## PtS2, sheet, two layers, turned 180°, S over S
PBE+D3(BJ) results
unit-cell parameter a: 3.536 Å
mean distance to the closest neighbouring atom: 2.389 Å
geometric thickness (center to center of the outermost atoms): 8.490 Å
distance between the centres of the two layers: 6.008 Å